tetragonal Ba2ZrO4(001)/cubic Tl2PtCl6(100) junction | r2SCAN+rVV10 | interfacial work of separation: 0.329 J m-2 | shortest film–substrate distance: 2.43 angstrom | interface dipole (ID): -1.25 eV
hcp Er(10-10)/orthorhombic LaAsTe(001) junction | r2SCAN+rVV10 (remark: this method failed a lab check: work of separation) | interfacial work of separation: 1.73 J m-2
cubic Ge(110)/orthorhombic BaCu2Se2(100) junction | r2SCAN+rVV10 | interfacial work of separation: 1.43 J m-2 | shortest film–substrate distance: 2.32 angstrom | interface dipole (ID): 0.247 eV
tetragonal ZnGeAs2(100)/cubic SrTiO3(110) junction, fit 3 | r2SCAN+rVV10 | interfacial work of separation: 0.719 J m-2 | shortest film–substrate distance: 1.84 angstrom | interface dipole (ID): 0.709 eV
bcc Na(111)/hexagonal Nb5N6(0001) junction | r2SCAN+rVV10 | interfacial work of separation: 1.34 J m-2 | shortest film–substrate distance: 2.41 angstrom | work function difference (Na minus Nb5N6): -0.848 eV
L12 HfIr3(110)/rhombohedral NaScO2(10-14) junction, fit 2 | r2SCAN+rVV10 (remark: this method failed a lab check: work of separation) | interfacial work of separation: 1.22 J m-2
fcc Pt(100)/cubic CeO2(111) junction | r2SCAN+rVV10 (remark: this method failed a lab check: work of separation) | interfacial work of separation: 1.67 J m-2
cubic BAs(111)B/rhombohedral SmSI(0001) junction | r2SCAN+rVV10 | interfacial work of separation: 0.159 J m-2 | shortest film–substrate distance: 3.57 angstrom
fcc Al(100)/orthorhombic BaSiO3(001) junction | r2SCAN+rVV10 (remark: this method failed a lab check: work of separation) | interfacial work of separation: 0.906 J m-2
bcc Nb(110)/trirutile Bi2MgO6(100) junction | r2SCAN+rVV10 (remark: this method failed a lab check: work of separation) | interfacial work of separation: 5.74 J m-2
TaN(10-11) [P-62m]/cubic BeS(110) junction | r2SCAN+rVV10 (remark: this method failed a lab check: work of separation) | interfacial work of separation: 1.34 J m-2
monoclinic Pd7Se2(001)/fcc Cu(110) junction, fit 3 | r2SCAN+rVV10 | interfacial work of separation: 2.98 J m-2 | shortest film–substrate distance: 2.39 angstrom | work function difference (Pd7Se2 minus Cu): 0.314 eV